First-principles data

[HSE06] hexagonal tungsten disilicide, (0001) slab, t_film = 11.0 Å: calculated band gap = 0.00 eV [measured: WSi2 (hexagonal, P6222): band gap = 0.4 eV (film, resistivity vs temperature)]
[HSE06] Sr2PH (#156), (11-20) slab, t_film = 8.8 Å: calculated band gap = 1.88 eV